DFT results

[GGA-PBEsol] Cu₂InSe₂S (space group #9), (010) face, 5.9 Å film: E_surf = 0.5 J/m^2
[r2SCAN+rVV10] Hf₃Zr₃FeSe₂ (space group #157): V/N = 19 A^3/atom
[r2SCAN+rVV10] Cs₂RuCl₆ (cesium hexachlororuthenate(IV)) (space group #225), Cs-site Rb, 1 in 8: total spin magnetic moment of the cell = 8 μ_B
[HSE] cadmium germanium phosphide chalcopyrite, P-site Cl, 1 in 16: calculated maximum gap around the Fermi energy = 1.172 eV, calculated occupied-unoccupied gap = 1.172 eV [experimental value: undoped CdGeP2 (I-42d): band gap = 1.8 eV (0 K)]
[r²SCAN] Y₄ZnC₂Bi (space group #187), (112̄0) face, 5.4 Å film: average DOS within approximately ±0.2 eV of the Fermi level = 0.633 states/eV per atom
[r²SCAN] K4AuBr2Cl (space group P2/m): crystal density = 3.243 g/cm^3, average nearest-neighbour interatomic distance = 3.247 angstrom, a = 8.013 angstrom, cell length b = 4.616 angstrom, c = 8.050 angstrom, conventional unit cell angle β = 109.3 deg
[r²SCAN] Nb3Se5 (space group P1), neutral Se vacancy (site 7 of 10), 48-atom cell: avg. 1NN radial relaxation around the defect (+ outward, − inward) = -0.006 angstrom, greatest distance moved by any host atom = 0.097 angstrom
[GGA-PBEsol] Rb2MgClBr3 (space group Immm), (100) surface, 5.0 Å film: CBM depth below vacuum = 2.1 eV
[HSE] BaCoNiP2 (space group I-4m2), (100) surface, 3.8 Å film: average DOS within approximately ±0.2 eV of the Fermi level = 0.292 states/eV per atom
[r²SCAN] Ti₃W₅ (space group #12), neutral vacant W site (next to 2 Ti and 12 W), 24-atom cell: average DOS within approximately ±0.4 eV of the Fermi level = 1.060 states/eV per atom
[GGA-PBEsol] Be₂ZnTe₃ (space group #9): calculated maximum gap around the Fermi energy = 1.912 eV, calculated occupied-unoccupied gap = 1.912 eV
[TM] PdCo₃SiGe₃ (space group #8), Pd-site Pt, 1 in 4: average DOS within approximately ±0.4 eV of the Fermi level = 0.557 states/eV per atom
[r²SCAN] MgAg3Ga3 (space group R-3), neutral Mg vacancy, 28-atom cell: avg. 1NN radial relaxation around the defect (+ outward, − inward) = -0.134 angstrom, greatest distance moved by any host atom = 0.165 angstrom
[SevenNet-0 (machine-learned potential)] V₂MoCr (space group #123): V/N = 13 A^3/atom
[GGA-PBEsol] hcp Co (space group P63/mmc), Ta substituting for Co, 1 in 36: a = 2.470 angstrom, c = 3.988 angstrom, average distance from the impurity site to the 12 nearest atoms = 2.519 angstrom, relative change in volume per atom = 1.486 %
[SCAN+rVV10] Sr₂Cu₃O₅ (space group #65), O-site C (site 1 of 3), 5% C: average DOS within approximately ±0.4 eV of the Fermi level = 0.317 states/eV per atom